Calculated properties

| compound | symmetry | functional | surface energy per unit area [J/m^2] |
|---|---|---|---|
| (010) CoGa11Se30 surface | P1, No. 1 | r2SCAN+rVV10 | 0.16 |
| (11-20) MnNi4Zn3 surface | R-3m, No. 166 | r2SCAN | 1.80 |
| (131) La3VO6 surface | Cmc21, No. 36 | r2SCAN+U+rVV10 | 1.10 |
| (10-13) NbAl2 surface | P63/mmc, No. 194 | r2SCAN | 1.65 |
| (110) MgBeSe2 surface | Pna21, No. 33 | r2SCAN | 0.43 |
| (10-12) NiAs-type titanium monoantimonide surface | - | PBEsol | 1.32 |
| (211) antiperovskite Fe3RhN surface | - | r2SCAN | 2.09 |
| (10-11) Sc4Bi3Te surface | P63/mmc, No. 194 | r2SCAN+rVV10 | 0.98 |
| (21-31) CeIr2B surface | P6222, No. 180 | r2SCAN | 1.62 |
| (33-1) MgZn2S3 surface | Cc, No. 9 | r2SCAN | 0.59 |
| (10-14) Sc3Fe8Al surface | R3m, No. 160 | r2SCAN | 2.12 |
| (111) Ca2MgCu2 surface | C2/c, No. 15 | r2SCAN | 0.81 |